At the HSE06+D3(BJ) level, Hf5S3Se5Te2 (P3m1) shows a density of states within about 0.4 eV of the Fermi energy of 0.147 states/eV per atom.

At the DFT-PBEsol level, a (100) slab of YPd2Si (Pnma) (d_slab = 7.3 Å) shows a density of states within about 0.2 eV of the Fermi energy of 0.812 states/eV per atom.

At the DFT-PBEsol level, the (100) surface of orthorhombic YFeO3 (Pnma) (8.3 Å film) shows a surface energy per unit area of 1.1 J/m2.

At the optB86b-vdW level, MnNiSn (F-43m) shows a net magnetization of 1.1 μ_B/atom.

At the PET-OMat-S (machine-learned potential) level, a B_i (q = 0) center in Zr2InC (R-3m) (52-atom simulation cell, with respect to the elemental phases) shows a formation enthalpy of 1.2 eV.

At the mBEEF level, a V_Se (q = 0) center in YScAsSe (R3m) (52-atom simulation cell, with respect to the elemental phases) (remark: doubtful: it includes the strain energy of another functional's geometry) shows a formation enthalpy of 4.5 eV.

At the WC level, HfTiIr4Ga2 (Cmmm) shows a density of states within about 0.4 eV of the Fermi energy of 0.261 states/eV per atom.

At the PET-OMAD-S (machine-learned potential) level, the (11-20) surface of Mg2CdZnSe4 (P3m1) (10.4 Å film) shows a surface energy per unit area of 0.4 J/m2.

At the DSH level, RbScGeCl6 (P312) shows a theoretical widest band gap in the vicinity of the Fermi level of 6.119 eV and a theoretical highest occupied to lowest unoccupied eigenvalue gap of 6.119 eV.

According to r2SCAN+SOC, a neutral Ga vacancy in MgPt2Ga (P63/mmc) (32-atom cell, from the pure elements) (remark: doubtful: it includes the strain energy of another functional's geometry) has a formation enthalpy of 2.6 eV.

At the DFT-r2SCAN level, a (010) slab of HgSnS (P21/m) (d_slab = 6.0 Å) (remark: doubtful) shows an ionization energy of 5.0 eV.

At the DFT-PBEsol level, Lu5Si3 (P63/mcm) shows a density of states within about 0.4 eV of the Fermi energy of 0.549 states/eV per atom.

At the MACE-MPA-0 (machine-learned potential) level, a (11-20) slab of Ba2Pt6SiAs (R-3m) (d_slab = 6.7 Å) shows a surface energy per unit area of 0.9 J/m2.

According to DFT-HSE06, a (110)-cut slab of Sn3AsTe2 (thickness: approx. 12 Å, indexing: ordered cell, substitution: Ti for outermost Sn) (remark: doubtful) has a density of states within about 0.2 eV of the Fermi energy of 0.204 states/eV per atom.

At the HISS level, a (10-10) slab of CsVMo2O8 (P-3m1) (d_slab = 9.8 Å) shows a theoretical energy gap of 3.6 eV.

According to DFT-r2SCAN, Sc3MnS4 (Pm-3m) has a density of states within about 0.4 eV of the Fermi energy of 0.430 states/eV per atom, a spin polarization ratio near the Fermi energy of -31.01 %, a Hill shear modulus of 56.66 GPa, a Young's modulus E in the Hill approximation of 143.2 GPa, a largest local spin magnetic moment μ_spin of 4.219 μB and a ν_VRH of 0.264.